Relaxed structures from a DFT study of interstitial O near the interface of Hf0.5Zr0.5O2/SiO2 on Si(001)

They can include metastable forms and reference structures, such as a clean host or a free molecule. Learned potentials proposed many of the starting structures, and made any amorphous part.

A periodic cell (H8Hf34O261Si244Zr32), relaxed in HSE06:
579
Lattice="10.8885 10.8885 0 -10.8885 10.8885 0 1.0861 -0.355 38.0228" pbc="T T T"
O -2.557 8.106 0.221
O -8.027 13.609 0.158
O 2.862 13.607 0.162
O -2.559 18.994 0.218
Si -1.417 9.261 0.276
Si -6.851 14.734 0.294
Si 4.037 14.733 0.299
Si -1.419 20.149 0.273
Si 1.603 1.722 0.421
Si 2.015 7.05 0.383
Si -6.772 9.387 0.442
Si 4.115 9.386 0.442
Si 1.603 12.609 0.425
Si 2.016 17.939 0.383
Si -3.675 6.966 0.507
Si -3.676 17.854 0.504
Si -1.704 3.567 0.629
Si -3.377 12.679 0.586
Si 7.512 12.679 0.587
Si -1.704 14.455 0.628
Si 0.252 8.142 1.557
Si -8.054 10.939 1.631
Si 2.835 10.938 1.633
Si 0.251 19.031 1.555
Si 3.032 5.454 1.726
Si -2.402 10.898 1.724
Si 8.486 10.897 1.724
Si -5.212 13.663 1.669
Si 5.677 13.663 1.671
Si 3.031 16.343 1.726
Si -2.571 5.379 1.813
Si -5.245 8.185 1.757
Si 5.644 8.184 1.757
Si -2.572 16.267 1.811
Si 0.11 2.753 1.861
Si 0.109 13.642 1.862
Si -1.094 6.788 3.005
Si -9.354 9.528 3.006
Si 1.535 9.528 3.008
Si -6.612 12.262 2.988
Si 4.277 12.262 2.99
Si -1.094 17.676 3.004
Si 1.566 4.15 3.075
Si -6.541 6.793 3.133
Si 4.348 6.793 3.134
Si -3.848 9.564 3.057
Si 7.04 9.563 3.057
Si 1.565 15.039 3.075
Si -1.099 1.284 3.198
Si -3.959 4.102 3.167
Si -1.099 12.174 3.199
Si -3.959 14.99 3.166
Si -2.535 2.7 4.442
Si 0.219 5.481 4.447
Si -7.971 8.183 4.391
Si -2.477 8.158 4.379
Si 2.917 8.183 4.393
Si -5.253 10.908 4.391
Si 5.635 10.908 4.392
Si -7.955 13.622 4.386
Si -2.534 13.589 4.443
Si 2.933 13.622 4.386
Si 0.218 16.369 4.447
Si -2.477 19.045 4.378
Si -5.242 5.46 4.544
Si -10.627 10.828 4.502
Si 0.261 10.829 4.503
Si -5.241 16.348 4.544
Si -1.152 4.084 5.778
Si 4.257 4.074 5.811
Si -3.827 6.828 5.809
Si 1.573 6.838 5.786
Si -6.598 9.535 5.766
Si -1.147 9.49 5.803
Si 4.29 9.537 5.767
Si -3.901 12.244 5.785
Si 6.986 12.245 5.786
Si -9.278 12.252 5.793
Si 1.61 12.253 5.794
Si -1.151 14.972 5.778
Si 4.256 14.963 5.81
Si -3.826 17.716 5.81
Si 1.574 17.726 5.784
Si -1.146 20.377 5.802
Si 0.217 2.72 7.136
Si 2.913 5.465 7.141
Si -5.224 8.183 7.143
Si 5.666 8.184 7.142
Si -2.521 10.878 7.12
Si 8.367 10.878 7.118
Si -5.245 13.609 7.146
Si 0.217 13.609 7.138
Si 5.64 13.61 7.146
Si 2.913 16.353 7.142
Si -2.493 5.441 7.169
Si 0.21 8.151 7.171
Si -7.932 10.897 7.165
Si 2.956 10.899 7.166
Si -2.49 16.329 7.17
Si 0.213 19.037 7.17
Si -1.169 1.354 8.479
Si -3.886 4.075 8.502
Si 1.563 4.106 8.494
Si -6.591 6.802 8.496
Si -1.142 6.799 8.541
Si 4.299 6.802 8.494
Si -9.313 9.52 8.503
Si -3.858 9.539 8.507
Si 1.574 9.523 8.503
Si 7.031 9.541 8.506
Si -1.168 12.243 8.481
Si -6.57 12.257 8.528
Si 4.316 12.261 8.531
Si -3.881 14.961 8.503
Si 1.565 14.996 8.497
Si -1.137 17.685 8.542
Si 2.955 2.774 9.839
Si 0.171 10.861 9.835
Si 11.061 10.86 9.831
Si 2.955 13.665 9.847
Si -5.24 5.437 9.867
Si 0.21 5.432 9.889
Si 5.653 5.437 9.862
Si -7.933 8.173 9.865
Si -2.521 8.169 9.884
Si 2.955 8.173 9.861
Si 8.374 8.17 9.878
Si -5.19 10.904 9.877
Si 5.697 10.906 9.875
Si -2.533 13.588 9.864
Si 8.35 13.588 9.858
Si 0.216 16.32 9.896
Si 1.564 1.371 11.076
Si 1.562 12.26 11.083
Si -1.204 4.076 11.201
Si -3.901 6.808 11.225
Si 1.587 6.811 11.218
Si 6.997 6.806 11.214
Si -6.53 9.527 11.204
Si 4.358 9.525 11.2
Si -1.193 14.96 11.211
Si 1.591 17.701 11.227
Si 4.321 4.094 11.268
Si -1.182 9.531 11.268
Si 9.71 9.531 11.267
Si -3.856 12.238 11.294
Si 7.028 12.242 11.293
Si 4.318 14.986 11.281
Si 0.175 2.645 12.436
Si -7.918 10.968 12.407
Si 2.969 10.963 12.405
Si 0.181 13.529 12.458
Si -2.557 5.451 12.58
Si 2.968 5.502 12.599
Si -5.206 8.172 12.64
Si 0.217 8.16 12.577
Si 5.691 8.169 12.624
Si -2.545 16.346 12.576
Si 2.97 16.398 12.619
Si 0.223 19.056 12.583
Si -2.554 10.841 12.707
Si 8.334 10.843 12.698
Si -5.208 13.612 12.661
Si 5.679 13.612 12.671
Si 1.533 4.035 13.706
Si -9.22 9.601 13.748
Si 1.671 9.584 13.739
Si 1.542 14.924 13.728
Si -1.164 6.805 13.929
Si -6.607 12.199 13.933
Si 4.279 12.19 13.935
Si 9.784 12.206 13.931
Si -1.157 17.701 13.934
Si 4.27 6.9 14.031
Si -1.1 12.191 13.952
Si -3.869 15.005 14.025
Si 7.006 15.009 14.044
Si -6.634 6.921 14.063
Si 7.005 9.47 14.143
Si -3.883 9.468 14.156
Si 2.624 2.518 15.072
Si 0.045 5.172 15.062
Si 2.627 13.39 15.087
Si 0.046 16.065 15.072
Si 0.562 0.185 15.164
Si -2.164 2.961 15.196
Si 3.291 8.739 15.192
Si -7.609 8.78 15.227
Si -5.787 10.399 15.234
Si 5.096 10.381 15.225
Si 0.574 11.042 15.176
Si -2.163 13.852 15.197
Si -5.041 5.769 15.344
Si 5.863 5.759 15.319
Si -2.646 7.835 15.471
Si 8.24 7.848 15.464
O 1.564 1.394 15.601
O 1.559 12.267 15.591
O -1.044 4.074 15.667
O -1.046 14.967 15.669
O -3.826 6.76 15.801
O 7.067 6.762 15.77
H 0.835 5.798 16.144
H 0.828 16.695 16.157
O 3.043 3.327 16.416
O -2.74 13.11 16.533
O 8.176 13.085 16.534
O 3.04 14.145 16.463
O 0.385 10.232 16.59
H -5.506 10.827 16.633
H 5.374 10.799 16.629
O 0.32 21.146 16.567
O 5.129 5.4 16.727
O 2.509 8.566 16.652
O 5.091 16.297 16.744
O 2.499 19.559 16.697
O -1.943 8.114 16.938
O -1.988 19.021 16.949
Si 1.361 9.322 17.533
Si 1.291 20.266 17.542
O 6.462 14.451 17.888
Si 2.577 3.398 17.962
O -0.838 5.941 17.977
Si -3.043 13.628 18.034
Si 7.85 13.631 18.02
Si 2.542 14.249 17.997
O -4.431 14.452 17.962
O -0.886 16.842 17.971
O 1.057 3.998 18.082
Si 5.301 4.672 18.149
O 1.038 14.899 18.073
Si 5.283 15.525 18.143
Si -1.074 7.53 18.189
O 0.373 8.256 18.243
Si -1.111 18.432 18.193
O 0.335 19.153 18.219
O -1.682 3.517 18.5
O -1.687 14.407 18.503
O 3.808 4.233 18.637
Si -0.395 4.524 18.64
O 2.155 10.193 18.649
O -8.24 12.81 18.588
Si -0.412 15.432 18.635
O -8.928 10.28 18.706
O 2.521 12.799 18.681
O 3.805 15.058 18.654
O -3.435 12.394 18.977
O 7.443 12.443 19.01
O -4.987 5.551 19.328
O 5.911 5.618 19.314
Si -8.84 11.667 19.539
O -1.861 7.762 19.612
Si 2.065 11.536 19.561
O -1.875 18.684 19.631
O 0.543 1.271 19.914
O -4.443 10.075 19.921
O 0.492 11.721 19.901
O 6.618 10.138 20.01
O -0.184 4.773 20.214
Si -3.481 11.363 20.205
O -0.167 15.726 20.195
O -1.931 10.852 20.324
Si 7.505 11.483 20.293
O 9.097 11.178 20.477
Si -4.542 5.215 20.849
Si -4.533 16.165 20.836
O -7.974 11.51 20.887
O 2.904 11.467 20.932
Si -0.676 11.604 20.965
Si -0.522 1.057 21.084
O -3.087 4.594 21.138
O -3.077 15.563 21.138
Si -1.682 8.041 21.203
Si -1.698 18.962 21.224
Hf -4.944 8.812 21.329
Hf 5.964 8.864 21.345
O -1.247 13.176 21.298
O -4.559 6.696 21.527
O 6.319 6.75 21.531
O -0.471 8.971 21.548
O -5.608 15.111 21.476
O 5.257 15.073 21.502
O -3.837 12.022 21.625
O -0.511 19.902 21.588
O 3.254 5.809 21.729
O 7.056 12.137 21.689
O 3.229 16.667 21.736
Zr -1.17 4.512 21.837
Zr -1.154 15.494 21.824
O -0.869 2.45 21.91
O -6.775 8.251 21.938
O 4.118 8.296 21.974
O -3.041 8.617 21.992
O 7.843 8.642 22.037
O -1.561 6.644 22.083
O -1.558 17.572 22.105
O 2.861 3.191 22.208
Si 3.892 4.414 22.243
O 1.529 7.706 22.25
O 1.532 18.616 22.206
O -0.386 13.66 22.349
O 2.83 14.059 22.254
Si 3.87 15.281 22.27
O 0.124 0.322 22.379
Si 3.003 7.225 22.45
O -0.179 11.197 22.448
Si 2.989 18.093 22.438
O -5.507 10.281 22.619
O 5.376 10.323 22.636
Hf -7.753 11.964 22.794
Hf 3.134 11.958 22.844
O 0.393 4.818 23.184
Zr 0.651 9.259 23.191
O 0.445 15.872 23.216
Zr 0.68 20.158 23.159
Zr -3.307 6.672 23.349
O -8.317 10.007 23.315
O 2.524 10.006 23.334
Zr -3.307 17.579 23.367
Hf -4.306 11.754 23.541
Hf 6.572 11.784 23.585
O -5.995 12.839 23.59
O 4.884 12.87 23.631
O 1.587 1.858 23.754
O 1.578 12.685 23.819
O 3.848 4.63 23.899
O -4.423 5.058 23.873
O 3.826 15.518 23.921
O -4.418 15.956 23.867
Hf -0.458 1.593 23.98
O -2.036 4.914 23.965
O -2.475 12.882 23.993
O 8.404 12.91 24.045
O -2.028 15.824 23.973
O 3.341 7.234 24.117
O -5.019 7.644 24.085
O 5.872 7.654 24.107
Hf -0.46 12.43 24.144
O 3.329 18.125 24.105
Hf 1.85 3.86 24.219
Zr -6.467 9.231 24.172
Zr 4.424 9.233 24.183
Hf 1.805 14.751 24.219
O 0.574 7.85 24.736
O 0.582 18.773 24.735
Zr -0.461 6.049 24.782
O -2.172 7.476 24.822
O -0.198 10.573 24.847
O 10.622 10.681 24.796
Zr -0.454 16.971 24.796
O -2.176 18.381 24.842
O -4.647 10.188 24.921
O 6.244 10.193 24.941
Hf 5.04 5.96 25.044
Zr -3.375 14.541 25.043
Hf 5.034 16.85 25.04
O -7.178 11.243 25.118
O 3.717 11.236 25.113
Zr 7.507 14.546 25.071
O 0.116 3.103 25.307
O 0.115 14.038 25.331
O 1.385 5.504 25.504
O -4.306 12.604 25.543
O 1.387 16.409 25.547
O 6.572 12.612 25.578
Zr -6.343 13.112 25.749
Zr 4.533 13.133 25.775
O 2.714 3.036 25.94
O 2.698 13.934 25.956
O -5.295 14.938 25.968
O 5.587 14.948 25.985
Hf 2.149 7.34 26.079
O -7.184 8.807 26.088
O 3.7 8.799 26.092
Hf 2.151 18.237 26.081
O -4.185 6.303 26.378
O 6.7 6.303 26.383
O 3.761 6.066 26.574
O -2.276 9.775 26.577
O 8.625 9.786 26.596
O 3.774 16.972 26.582
O -1.103 6.03 26.659
O -1.11 16.925 26.681
Hf -2.586 7.607 26.832
Hf 10.536 10.476 26.843
Zr -4.073 10.66 26.797
Zr 6.828 10.667 26.815
O 1.467 0.811 26.922
Hf 8.303 7.611 26.851
Hf -0.361 10.423 26.879
O 1.458 11.691 26.936
O -2.896 14.656 26.945
O 1.269 20.043 26.946
O -2.898 3.782 26.97
O 1.286 9.138 26.958
Zr -7.865 10.502 26.976
Zr 3.022 10.501 26.975
O -0.962 12.366 27.044
O -0.942 1.504 27.125
Hf 0.934 2.749 27.209
Hf 0.952 13.64 27.229
O -6.168 11.807 27.386
O 4.704 11.813 27.397
O -4.369 8.83 27.621
O 6.525 8.831 27.628
Zr -4.381 15.833 27.94
Zr -4.385 4.956 27.951
O 1.9 6.889 28.122
O -0.909 7.966 28.086
O 1.916 17.807 28.129
O -0.932 18.835 28.124
O -3.613 12.046 28.219
O 7.276 12.064 28.233
O -0.493 3.956 28.264
O -0.502 14.822 28.261
O 2.257 3.78 28.389
Hf -2.01 13.399 28.426
O 2.254 14.69 28.401
Hf 8.88 13.428 28.459
O -5.965 14.577 28.508
O 4.919 14.579 28.512
Zr 3.366 5.489 28.564
O -2.856 6.209 28.601
Zr 3.364 16.4 28.57
O -2.87 17.079 28.616
Hf -0.925 5.897 28.812
Hf -0.936 16.771 28.823
O -5.671 6.43 28.924
O 5.211 6.423 28.915
O 10.614 10.361 28.934
O -8.118 9.742 28.958
O 2.779 9.732 28.959
O -0.266 10.359 28.955
Zr 0.839 8.534 29.068
Zr 0.815 19.427 29.059
Zr -5.277 12.795 29.256
Zr 5.613 12.805 29.266
O 0.911 1.893 29.44
O 0.926 12.783 29.432
Hf -5.1 8.36 29.463
Hf 5.783 8.35 29.462
O -3.576 14.362 29.458
O 7.301 14.384 29.481
O -5.474 10.491 29.699
O 5.415 10.487 29.701
O -7.144 12.414 29.954
O 3.747 12.415 29.967
O 0.175 6.961 30.195
O 0.182 17.837 30.197
Hf 2.358 2.978 30.281
O -1.628 12.772 30.318
O 9.251 12.782 30.342
Hf 2.369 13.874 30.286
O 2.902 5.107 30.447
O -3.496 8.237 30.46
O 7.386 8.232 30.461
O 2.918 16 30.456
Hf -7.265 10.388 30.592
Hf 3.629 10.385 30.595
Zr 0.007 11.405 30.668
Zr 10.883 11.397 30.658
O -1.333 4.676 30.828
O -1.332 15.559 30.832
O -6.455 8.505 30.975
O 4.433 8.499 30.977
O 0.906 9.378 30.978
O 0.886 20.267 30.972
O -5.036 13.416 31.318
O 5.851 13.42 31.33
Zr -2.96 14.154 31.468
Zr 7.926 14.158 31.488
O 1.977 0.872 31.674
O 1.065 3.703 31.737
O 1.98 11.762 31.682
O 1.067 14.593 31.732
Si -0.298 4.517 32.046
Si -3.16 8.44 32.023
Si 7.724 8.435 32.023
Si -0.297 15.402 32.05
O 3.512 3.392 32.144
O -3.796 4.966 32.177
Hf 0.285 7.882 32.233
O 3.51 14.281 32.154
O -3.798 15.846 32.167
Hf 0.28 18.766 32.227
O 2.415 7.229 32.34
O -1.701 7.884 32.285
O 2.412 18.12 32.34
O -1.706 18.764 32.282
O -3.404 9.988 32.392
O 7.48 9.982 32.398
O -0.994 11.035 32.376
O 9.887 11.031 32.373
Zr 2.525 5.198 32.552
Si -6.048 13.505 32.594
Si 4.839 13.507 32.605
Zr 2.525 16.09 32.556
O 0.355 5.833 32.699
O -3.067 12.627 32.706
O 7.814 12.624 32.718
O 0.355 16.718 32.704
O -7.662 9.861 32.771
O 3.234 9.86 32.774
O -4.359 7.629 32.853
O 6.527 7.621 32.853
O 4.759 5.979 33.044
Hf -6.815 7.978 33.036
Hf 4.078 7.973 33.037
Si -2.469 11.169 33.013
Si 8.416 11.164 33.016
O -6.613 12.023 32.967
O 4.278 12.024 32.979
O 4.759 16.875 33.048
Si -8.125 11.384 33.067
Si 2.768 11.382 33.074
O -1.095 3.613 33.168
Si -4.485 5.98 33.193
Si 6.404 5.97 33.187
O -1.088 14.496 33.171
O -5.452 14.215 33.935
O 5.437 14.22 33.943
O 0.31 8.731 34.025
O 0.307 19.616 34.02
O 1.94 0.801 34.386
O 1.943 11.685 34.392
O 2.455 5.245 34.506
O 2.458 16.136 34.509
O -3.679 5.87 34.604
O -2.626 10.983 34.631
O 8.263 10.979 34.636
O -3.675 16.747 34.597
Si -0.883 3.453 34.825
Si -0.88 14.339 34.827
O 3.436 7.654 34.9
O 3.434 18.548 34.899
O 0.639 2.895 35.176
O 0.641 13.78 35.18
O -1.607 7.473 35.347
O -2.073 13.407 35.348
O 8.815 13.407 35.346
O -1.609 18.359 35.343
O 3.497 2.546 35.423
O -1.241 4.92 35.385
O 3.498 13.433 35.428
O -1.238 15.807 35.386
Si 1.971 1.958 35.532
Si 2.469 6.497 35.531
Si -0.118 8.155 35.459
Si 1.972 12.843 35.536
Si -5.768 13.696 35.464
Si 5.121 13.696 35.469
Si 2.468 17.389 35.531
Si -0.121 19.043 35.455
Si -2.384 6.074 35.574
O -4.672 12.482 35.607
O 6.217 12.482 35.61
Si -2.384 16.958 35.571
Si -3.063 12.154 35.654
Si 7.826 12.153 35.654
O 0.962 7.012 35.824
O 0.961 17.902 35.824
O -0.073 9.231 36.705
O -5.446 14.694 36.715
O 5.443 14.693 36.72
O -0.077 20.119 36.702
O 1.889 1.259 36.991
O 2.893 5.922 36.99
O 1.889 12.144 36.995
O 2.894 16.814 36.99
O -3.008 6.007 37.071
O -3.01 16.895 37.067
O -2.727 11.696 37.154
O 8.163 11.698 37.155
H -0.145 3.634 37.319
H -5.039 9.604 37.254
H 5.848 9.605 37.255
H -0.143 14.522 37.319
O -6.772 7.904 37.993
O 4.115 7.903 37.992
